orthorhombic Sr<sub>3</sub>ZnIn in Cmcm, no. 63, (010) facet, 10.8 Å thick film; rev-vdW-DF2 (remark: doubtful: it includes the strain energy of another functional's geometry); surface energy: 0.40 J/m2
tetragonal Cs<sub>2</sub>SeF<sub>4</sub>Cl<sub>2</sub> in I4/m, no. 87, (101) facet, 17.4 Å thick film; PBEsol; surface energy: 0.08 J/m2
monoclinic La<sub>3</sub>RuSn in P2<sub>1</sub>/m, no. 11, (010) facet, 10.9 Å thick film; PBEsol; surface energy: 1.05 J/m2
tetragonal YNbSi in P4/nmm, no. 129, (001) facet, 15.4 Å thick film; PET-OMat-S (machine-learned potential); surface energy: 0.56 J/m2
tetragonal La<sub>2</sub>SbO<sub>2</sub> in I4/mmm, no. 139, (101) facet, 7.7 Å thick film; PET-MAD-S 1.6 (machine-learned potential) (remark: doubtful: the cells may differ in a second way, such as a distortion that only some of them made, so their differences needn't come from the stated change); surface energy: 0.74 J/m2
pyrite-type GeN<sub>2</sub>, (001) facet, 9.4 Å thick film; HISS (remark: doubtful: it includes the strain energy of another functional's geometry); surface energy: 2.02 J/m2
trigonal MgZrSb<sub>2</sub> in P-3m1, no. 164, (10-10) facet, 14.1 Å thick film; LDA (remark: doubtful: it includes the strain energy of another functional's geometry); surface energy: 0.97 J/m2
orthorhombic La<sub>3</sub>PAs<sub>2</sub> in Immm, no. 71, (010) facet, 12.1 Å thick film; PBEsol; surface energy: 0.66 J/m2
cubic cobalt diselenide (CoSe<sub>2</sub>) in Fd-3m, no. 227, (001) facet, 4.8 Å thick film; r2SCAN (remark: doubtful: it includes the strain energy of another functional's geometry); surface energy: 0.46 J/m2
monoclinic Hf<sub>2</sub>NiSi<sub>2</sub> in C2/m, no. 12, (010) facet, 7.7 Å thick film; HSE06 (remark: doubtful: it includes the strain energy of another functional's geometry); surface energy: 2.57 J/m2
orthorhombic Ti<sub>2</sub>Mo<sub>3</sub>Si<sub>3</sub> in Ibam, no. 72, (010) facet, 9.7 Å thick film; r2SCAN+D3(BJ); surface energy: 3.10 J/m2
hexagonal MnAl<sub>6</sub>Si<sub>2</sub> in P-62m, no. 189, (10-10) facet, 5.9 Å thick film; PBEsol; surface energy: 1.11 J/m2